Calculations on BiZn2VO6 (bismuth zinc vanadium oxide) (No. 2) with AMSET without the carriers' screening of phonons (r2SCAN's bands fitted to HSE06's, with spin-orbit coupling) yield a polar optical phonon (POP) fraction of intrinsic electron scattering at 600 K of 99 %, an AMSET n-type PF_best/PF_worst at 600 K and the optimal doping for the best axis of 4.2, a (S²σ)_max along the best-performing axis (n-type, T = 600 K, AMSET) of 3.3 μW/(cm K²), an electrical conductivity at an electron concentration of 10¹⁹ cm⁻³ and 600 K (AMSET) of 1 S/cm and an electron drift mobility μ computed using AMSET at a carrier density of 10¹⁹ cm⁻³ and 600 K of 0.0 cm² V⁻¹ s⁻¹.